DFT results

## zircon-type lutetium orthovanadate (space group I4₁/amd, No. 141)
r2SCAN+rVV10 results
net moment: 0.00 μB/atom